Computed values

- AgCu2AsTe4 (space group I-42m): r2SCAN formation enthalpy -0.05 eV atom⁻¹
- Ag2HgGeSe2S2 (space group C2): r2SCAN volume 24.6 Å3/atom
- Na2USe3 (space group C2/m, No. 12): r²SCAN+rVV10 volume 25.7 Å3/atom
- Mg2CdZnS4 (space group Pmn2_1, No. 31): r²SCAN+rVV10 modulus of rigidity (G) 22 GPa, E 58 GPa